{"compound": "Rh3NiGa2", "space_group": "P-3m1", "method": "rMS-RPBEl", "remark": "doubtful: it includes the strain energy of another functional's geometry", "formation energy [eV/atom]": -0.54}
{"compound": "Nb4Se3S5", "space_group": "Cm", "method": "HSE06+D3(BJ)", "formation energy [eV/atom]": -1.11}
{"compound": "Nb4InC2Te", "space_group": "P-6m2", "method": "vdW-DF-cx", "remark": "doubtful: it includes the strain energy of another functional's geometry", "formation energy [eV/atom]": -0.46}
{"compound": "ZnPInS4", "space_group": "Imma", "method": "PET-MAD-S 1.6+D3(BJ) (machine-learned potential)", "formation energy [eV/atom]": -0.56}
{"compound": "MgScAu2", "space_group": "P4/mmm", "method": "r²SCAN", "formation energy [eV/atom]": -0.76}
{"compound": "MgCd5HfO8", "space_group": "Immm", "method": "r²SCAN", "formation energy [eV/atom]": -1.89}
{"compound": "MgCu2GeSeTe3", "space_group": "Cm", "method": "r²SCAN", "formation energy [eV/atom]": -0.39}
{"compound": "AgSn2Bi3", "space_group": "Cc", "method": "r²SCAN", "formation energy [eV/atom]": 0.14}
{"compound": "ZrZn2Ga", "space_group": "Fm-3m", "method": "HSE", "formation energy [eV/atom]": -0.02}
{"compound": "Zr2BC", "space_group": "Amm2", "method": "PET-MAD-S 1.6 (machine-learned potential)", "formation energy [eV/atom]": -0.61}
{"compound": "BaLaTe2", "space_group": "P4/mmm", "method": "HSE", "remark": "doubtful: it includes the strain energy of another functional's geometry", "formation energy [eV/atom]": -1.85}
{"compound": "TaPd", "space_group": "P4/nmm", "method": "r²SCAN", "formation energy [eV/atom]": -0.37}
{"compound": "CuZnBi", "space_group": "F-43m", "method": "GGA-PBEsol", "formation energy [eV/atom]": 0.11}
{"compound": "Ir2AuZn3", "space_group": "Cmmm", "method": "SOGGA", "formation energy [eV/atom]": -0.18}
{"compound": "CuInSn", "space_group": "F-43m", "method": "r2SCAN-L", "formation energy [eV/atom]": 0.01}
{"compound": "SrCaZn2Sn2", "space_group": "P3m1", "method": "DFT-LDA", "remark": "doubtful: it includes the strain energy of another functional's geometry", "formation energy [eV/atom]": -0.56}